compound & symmetry & method & effective mass of electrons [m_0] \\
\hline
GaAlBaSiSe$_6$ & P1 & r2SCAN+D3(BJ)-ATM & 0.44 \\